First-principles data

Q: What does DFT (r2SCAN) give for Ho3Si3O10F [No. 14]?
A: The CBM effective mass is 0.51 m0.

Task: estimate the r2SCAN+rVV10 result for C4H4N2S2 [P21/c].
Answer: CBM effective mass 7.60 m0

Q: What does DFT (r2SCAN) give for ZrHoLiS4 [No. 74]?
A: The CBM effective mass is 0.56 m0.

Q: What does r2SCAN+rVV10 give for ErPm3Tl4S8 [No. 166]?
A: The CBM effective mass is 0.99 m0.

Task: estimate the DFT (r2SCAN) result for MoNbKO6 [No. 143].
Answer: CBM effective mass 5.70 m0

Task: estimate the DFT (r2SCAN) result for Co2Ra3H12 [No. 164].
Answer: CBM effective mass 1.50 m0

Task: estimate the DFT (r2SCAN) result for IrCuSr3O6 [No. 15].
Answer: CBM effective mass 15.00 m0

Q: What does r2SCAN+rVV10 give for ZrFeCsSe3 [No. 11]?
A: The CBM effective mass is 1.00 m0.

Q: What does DFT (r2SCAN) give for Cs3AmSb2O6 [P-3m1]?
A: The CBM effective mass is 3.00 m0.

Q: What does r2SCAN+rVV10 give for Ag(C6H4N2)2(NO3) [C2]?
A: The CBM effective mass is 2.90 m0.

Q: What does r2SCAN+rVV10 give for C9H13FN6O3 [P-1]?
A: The CBM effective mass is 3.30 m0.

Q: What does DFT (r2SCAN) give for OsScO4 [No. 14]?
A: The CBM effective mass is 2.00 m0.